DFT-r2SCAN gives a (112̄0)-oriented Ba1 Ca1 Mg1 Mo1 O6 surface (space group R3) a surface energy γ of 1.07 J m-2. DFT-r2SCAN predicts that a (311)-oriented Ga1 Mg2 Pt1 surface (space group Fm3̄m) has a surface energy γ of 0.56 J m-2. DFT-r2SCAN gives B1 C3 Ta4 (space group Cmcm) a volume per atom of 11.2 Å^3/atom. DFT-r2SCAN gives a (011)-oriented Ge3 Hf1 Mg1 O9 surface (space group P1̄) a surface energy γ of 1.31 J m-2. an optimally tuned hybrid with spin-orbit coupling predicts that O6 Th1 Ti2 (space group P3̄1m) has a calculated Eg of 5.19 eV. DFT-HSE06 predicts that Be2 Cu1 Ga1 Hg1 Te5 (space group P2₁) has a calculated minimum direct energy gap of 1.59 eV and a calculated energy gap including spin-orbit interaction of 1.33 eV. HSE06+D3 gives Bi1 F6 In1 (space group R3̄) a magnetic moment of 0.00 μB/atom. a learned potential, on slabs that it relaxed and DFT didn't gives Li1 N1 Pd2 Zr3 (space group Fd3̄m) a ⟨γ⟩_Wulff (MLIP-relaxed slabs, not DFT-relaxed) of 1.74 J m-2, a relative area of the predominant {hkl} family on the equilibrium crystal shape (ECS), from MLIP-optimized slabs without DFT reoptimization of 69 %, a flatness of the Wulff construction from slabs optimized with a machine-learned interatomic potential and not with DFT of 1, an elongation of the Wulff polyhedron based on surface slabs relaxed by a machine-learned force field instead of DFT of 1 and an equilibrium morphology sphericity (slabs optimised by ML potential, not by DFT) of 0.93. G₀W₀@r2SCAN predicts that Cs2 Li1 Se1 Si1 (space group P4̄2m) has a calculated G₀W₀ gap of 2.55 eV. DFT-r2SCAN gives a (101̄3)-oriented Ca1 O6 Sb2 surface (space group P6₃/mcm) a surface energy γ of 1.13 J m-2. DFT-HSE06 predicts that Cl2 O6 Tb4 (space group R3̄m) (remark: 4f levels left out) has a calculated minimum direct energy gap of 5.09 eV and a calculated energy gap including spin-orbit interaction of 4.82 eV. r2SCAN+rVV10 gives AgTiP2S6 (space group C2) (remark: the magnetic order is undecided) a largest atomic magnetic moment of 0.79 μB, a magnetic polarization J of 0.06 T and an energy advantage of parallel spin alignment over the best alternative arrangement of 1 meV per magnetic atom. DFT-r2SCAN gives B3 Cu1 La2 Na2 O9 (space group Amm2) a magnetic moment of 0.00 μB/atom. DFT-r2SCAN gives LiNiSi (space group P4/nmm) a calculated density of 3.58 g/cm³, a signed distance to the hull of all other phases (positive above) of 81 meV atom⁻¹, an E_coh per atom of 4.00 eV atom⁻¹ and a total DOS at the Fermi energy of 0.36 per eV per atom. DFT-r2SCAN gives Hf3 O8 Zr1 (space group I4̄2m) a calculated density of 9.37 g/cm³, a signed distance to the hull of all other phases (positive above) of 43 meV atom⁻¹ and an E_coh per atom of 7.70 eV atom⁻¹. DFT-r2SCAN predicts that Al1 Co5 Th4 Y8 (space group Immm) has a shear modulus of 27 GPa and a Young's modulus of 71 GPa. the study of a defect (r2SCAN+rVV10, against HSE06's band edges) predicts that Sb incorporated on the S sublattice in Ga4 In2 S9 (space group P4̄n2) has a defect formation energy at mid-gap under the most favorable growth conditions of 0.42 eV. r2SCAN+rVV10 predicts that a (101̄0)-oriented Bi1 Pt2 surface (space group P6₃/mmc) has a surface energy γ of 0.48 J m-2. DFT-r2SCAN gives Bi2 Na3 O6 (space group P2/c) a volume per atom of 14.6 Å^3/atom. r2SCAN+rVV10 gives Cs1 Cu1 S3 Si1 (space group C2/m) a formation energy per atom of -0.92 eV atom⁻¹. DFT-r2SCAN gives C4 Hf2 Pb2 Sn1 Zr4 (space group P6̄m2) a Wulff-averaged surface energy of 0.63 J m-2, a fractional area of the dominant set of symmetry-equivalent faces on the Wulff polyhedron of 74 %, a flatness of the Wulff construction of 5.09, an elongation of the crystal's equilibrium form of 1, a degree of sphericity of the equilibrium crystal habit of 0.59 and a formation energy ΔEf for a 5 nm crystallite of -0.689 eV atom⁻¹. DFT-r2SCAN gives Mg11 Sc4 Si1 (space group P6̄m2) a volume per atom of 22.7 Å^3/atom. HSE06+D3 predicts that Al2 Ge1 Se4 (space group R3̄m) has a volume per atom of 23.7 Å^3/atom. DFT-r2SCAN predicts that Ni3Ir4Zn (space group P-6m2) has a volume per atom of 13.0 Å^3/atom.